First-principles data

Q: What does DFT-r2SCAN give for the substitutional-interstitial Cu-N pair (Cu on the Ru site) in hexagonal ruthenium metal (Ru) in P6$_{3}$/mmc (4.46 Å pair in a 96-site cell, 1 host atom common to both first shells, N–Ru coordination number 6)?
A: The change in total relaxation volume on association of the two defects is -0.3 Å^3, the max. displacement of a matrix atom is 0.14 Å, the Bader charge on Cu is 0.06 e, the shortest copper-ruthenium distance is 2.57 Å, the Cu off-site displacement is 0.06 Å and the Bader charge on N is -1.08 e.

Q: What does DFT-r2SCAN give for the substitutional-interstitial Ge-O pair (Ge on the Cu site) in cubic copper (Cu) in Fm-3m (4.02 Å pair in a 108-site cell, 1 host atom common to both first shells, O–Cu coordination number 6)?
A: The change in total relaxation volume on association of the two defects is -0.2 Å^3, the max. displacement of a matrix atom is 0.19 Å, the Bader charge on Ge is 0.00 e, the shortest germanium-copper distance is 2.46 Å, the Ge off-site displacement is 0.04 Å and the Bader charge on O is -1.15 e.